Calculated properties

PET-OMat-S (machine-learned potential) gives CoIr (P4/nmm) (P4/nmm site ordering, fraction of unlike pairs = 50%) a volume of 12.7 Å³/atom.